Computed values

amorphous SiO2 with 4.1 OH per 100 Å² of surface, reaction O-[C5H13O2Si]* + Hf(OtBu)4 → O-Hf(OtBu)3* + [C5H13O2Si]OtBu (Hf(OtBu)4 = tetrakis(tert-butoxo)hafnium) at a full inhibitor layer of trimethoxy(propyl)silane (bound by Si(nPr)(OMe)3 + H* → SiC5H13O2* + CH4O; 2.8 per nm²), 1.45 nm² cell
functional: r2SCAN+rVV10
remark: not checked against measurements; from a constrained structure, not a true saddle; one patch of a glass that a learned potential made; the slab has a lower form
transition-state energy relative to the separated reactants: 4.25 eV
ΔE‡ (from the adsorbed state): 5.14 eV

bare TiN(100) surface, reaction [C4H9S]* + MoOF4 → F* + [C4H9S]MoOF3* at a full inhibitor layer of butanethiol (bound by BuSH → C4H9S* + ½ H2; 5.6 per nm²), 1.78 nm² cell
functional: r2SCAN+rVV10
remark: not checked against measurements; from a constrained structure, not a true saddle; the reference layer relaxed to a lower form; the top may be a constrained point on the way into the layer
transition-state energy relative to the separated reactants: 0.47 eV

amorphous Si3N4 with surface densities of 4.3 NH2 and 4.3 NH per nm², reaction [C2H3O2]* + MoO2(acac)2 → acac* + [C2H3O2]MoO2(acac) (MoO2(acac)2 = bis(acetylacetonato)dioxomolybdenum) at a full inhibitor layer of acetic acid (bound by AcOH + NH2* → C2H3O2* + NH3; 4.3 per nm²), 1.16 nm² cell
functional: optB88-vdW//r2SCAN+rVV10
remark: not checked against measurements; a higher saddle may lie on the way; from a constrained structure, not a true saddle; its edge-sharing tetrahedra may be unusually reactive; one patch of a glass that a learned potential made; the slab has a lower form
transition-state energy relative to the separated reactants: 1.79 eV
ΔE‡ (from the adsorbed state): 3.05 eV

amorphous Al2O3 with 7.2 OH per 100 Å² of surface, reaction O-[C3H9Si]* + AlMe2(OiPr) → O-AlMe(OiPr)* + [C3H9Si]Me (AlMe2(OiPr) = isopropoxodimethylaluminium) at a full inhibitor layer of (dimethylamino)trimethylsilane (bound by SiMe3(NMe2) + H* → SiC3H9* + C2H7N; 2.7 per nm²), less one molecule per cell,, 1.11 nm² cell
functional: optB88-vdW//r2SCAN+rVV10
remark: not checked against measurements; a higher saddle may lie on the way; one patch of a glass that a learned potential made; the slab has a lower form
transition-state energy relative to the separated reactants: -0.51 eV
ΔE‡ (from the adsorbed state): 2.02 eV

pristine Ru(0001), reaction [CH3O3S]* + Ru(EtCp)2 → EtCp* + [CH3O3S]Ru(EtCp)* (Ru(EtCp)2 = bis(ethylcyclopentadienyl)ruthenium) at a full inhibitor layer of methanesulfonic acid (bound by MeSO3H → CH3SO3* + ½ H2; 5.7 per nm²), 1.57 nm² cell
functional: optB88-vdW//r2SCAN+rVV10
remark: not checked against measurements; a surface atom is drawn up, over an unknown barrier; an inhibitor lifts off the surface, over an unknown barrier; from a constrained structure, not a true saddle; includes a rearrangement of the surface; its electronic state is in doubt
transition-state energy relative to the separated reactants: 6.19 eV
ΔE‡ (from the adsorbed state): 7.17 eV

hydrogenated amorphous silicon carbide (SiC:H) with 42% H (modelled as Si40C44H60), reaction Si-H + NH3 → Si-NH2 + H2 of one molecule with one Si-H bond, at one 1.5 Å bond picked for a low product, with the attacked Si bonded to 1 H and 3 C, and the leaving H to 1 Si
functional: r2SCAN+rVV10
remark: barely checked against measurements; the glass is a bond-switching model; other bonds change too; probably about 0.2 eV too low, to judge by coupled cluster on molecules
barrier height ΔE‡ relative to the infinitely separated molecule and glass: 1.71 eV

hydroxylated monoclinic ZrO2(-111), with 4.5 bridging OH per nm², reaction O-H* + Ru(tmm)(CO)3 → O-Ru(CO)3(tmm·H)* (Ru(tmm)(CO)3 = tricarbonyl(trimethylenemethane)ruthenium) at a full inhibitor layer of butanal (bound by butanal + H* → C4H9O*; 3.0 per nm²), less one molecule per cell,, 1.33 nm² cell
functional: HSE06-D3(BJ)//r2SCAN+rVV10
remark: not checked against measurements; from a constrained structure, not a true saddle; the true top may be higher
transition-state energy relative to the separated reactants: 0.14 eV
ΔE‡ (from the adsorbed state): 1.18 eV
ΔE_TS, inhibited minus uninhibited surface, each at its best site: -0.05 eV

amorphous SiOC (9 at.% C, no H, modeled as Si42C10O64), reaction Si-C + HF → Si-F + H-C of one molecule with one Si-C bond, mean over 3 typical bonds
functional: r2SCAN+rVV10
remark: barely checked against measurements; the glass is a bond-switching model; probably about 0.2 eV too low, to judge by coupled cluster on molecules
barrier height ΔE‡ relative to the infinitely separated molecule and glass: 1.95 eV
barrier to reaction from the molecule's energetically most favourable state beside the bond: 2.19 eV